First-principles data

Crystal; Space group; Case; Method; Remark; Result
Si2COS; Cc; -; PBE0@PBE; -; calculated E_g^dir 4.573 eV
tetragonal O₃PbV; -; (001) biaxial strain, ε = +0.75%; r²SCAN; -; strain perpendicular to the (001) plane -1.478 %
AlCr₂CuTe₆; No. 146; -; GGA-PBE; -; "density of states within about 0.2 eV of the Fermi energy 0.499 states/eV per atom; spin polarization around the Fermi energy 26.43 %; largest atomic spin magnetic moment 2.801 Bohr magnetons"
Ca2ZnO3; Immm; +1.2% biaxial strain in the (001) plane; PET-OMat-S (machine-learned potential); -; "strain energy 2.675 meV atom⁻¹; avg. in-plane stress (+ = tension) 2.771 GPa"
AlGaIn₂SSe₃; No. 156; -; PBE+D3(BJ); -; "lattice constant a 3.834 Å; lattice constant c 16.36 Å; calculated density 4.748 g/cm³; average nearest-neighbor distance 2.535 Å; d_min(Se–first shell) 2.479 Å; distance from selenium to the furthest atom in its first coordination sphere 2.622 Å"
Fe₄Ni; No. 12; -; GGA-PBE; -; E_form 0.07 eV atom⁻¹
CoFeNiTi; No. 25; -; MACE-MPA-0 (machine-learned potential); -; bulk modulus B_0 169 GPa
Ca₂CrO₆Ti; No. 139; -; r²SCAN; -; largest atomic spin magnetic moment 1.910 Bohr magnetons
Fe₆Pd₅Pt; No. 123; -2.4% axial strain in the [100] direction; GGA-PBE; doubtful; strain energy 7.217 meV atom⁻¹
BaFe₂O₆Sn; No. 146; -; SevenNet-0 (machine-learned potential); without LO-TO splitting; highest-frequency Γ mode without LO–TO splitting 631 1/cm
LiNbO3-type LiO₃Ta; -; (0001) biaxial strain, ε = +1.2%; GGA-PBE; -; "strain energy 1.864 meV atom⁻¹; avg. in-plane stress (+ = tension) 2.589 GPa"
AlIn₃N₇Sc₃; No. 8; (001) biaxial strain, ε = +1%; GGA-PBE; -; directional harmonic mean hole mass ⟨1/m_h*⟩⁻¹ 0.787 m0
Co₆TaTi; No. 123; +2.4% axial strain in the [100] direction; GGA-PBE; -; density of states within about 0.2 eV of the Fermi energy 1.033 states/eV per atom
ReS₄Se₄V₃; No. 187; -; PBE+D3(BJ); -; volume 18.0 A^3/atom
In3GaO6; R3; +1.5% shear strain between [11-20] and [0001]; GGA-PBE; -; "strain energy 0.506 meV atom⁻¹; τ 0.869 GPa"
hexagonal Ge2Sb2Te5; P-3m1; -; rev-vdW-DF2; -; volume 30.1 A^3/atom
ordered Hf₀.₇₅Zr₀.₂₅N; No. 65; -; PW91; doubtful: it includes the strain energy of another functional's geometry; E_form -1.80 eV atom⁻¹
FeNaP₂S₇; No. 5; -; GGA-PBE; -; volume 24.2 A^3/atom
tetragonal SrHfO3; I4/mcm; +0.75% uniaxial strain along [100]; GGA-PBE; without LO-TO splitting; highest-frequency Γ mode without LO–TO splitting 801 1/cm
Cr4Pd4Ga2Si5; I4/mmm; -; GGA-PBE; -; "lattice constant a 12.97 Å; lattice constant c 5.258 Å"
PbSnS2; -; sheet, +0.75% biaxial strain in its plane; HSE06@PBE; doubtful; electron affinity 3.16 eV
Fe₂MnPd₃; No. 123; -; PET-OMat-S (machine-learned potential); -; volume 14.2 A^3/atom
NaBaF3; Pm-3m; -; PBEsol+D3(BJ); -; effective mass of electrons 0.64 m0
Ag5FBr4; I4/mmm; -; GGA-PBEsol; without LO-TO splitting; highest-frequency Γ mode without LO–TO splitting 231 1/cm
Al₂InO₆Sc; No. 164; -; HSE; -; calculated bandgap energy 4.40 eV
Al₆NbW; No. 123; under an applied pressure of 16 GPa; r²SCAN; -; "lattice constant a 3.705 Å; lattice constant c 8.149 Å; calculated density 6.513 g/cm³; average nearest-neighbor distance 2.620 Å"
ordered CoGe₀.₂₅Si₀.₇₅; No. 4; cell parameters taken from Pt₄GeSi₃; SCAN; -; density of states within about 0.4 eV of the Fermi energy 0.850 states/eV per atom
Pt2Ni2GeSi3; Pm; +1.6% biaxial strain in the (001) plane; revPBE; -; density of states within about 0.2 eV of the Fermi energy 0.322 states/eV per atom
Al₂GaN₄Sc; No. 111; -; HSE; -; calculated E_g^dir 4.663 eV
ReGa3; P42/mnm; -; GGA-PBEsol; -; density of states within about 0.4 eV of the Fermi energy 0.500 states/eV per atom
Sn3SiC4; P-43m; +0.75% biaxial strain in the (001) plane; GGA-PBEsol; without LO-TO splitting; highest-frequency Γ mode without LO–TO splitting 683 1/cm
WC-type MoN; P-6m2; +1.6% biaxial strain in the (0001) plane; LDA; without LO-TO splitting; highest-frequency Γ mode without LO–TO splitting 515 1/cm